First-principles data

At the MACE-MPA-0 (machine-learned potential) level, LiCu4BiO4 [C2] shows a lowest optical phonon at the zone centre (negative if imaginary) of 59.50 cm⁻¹.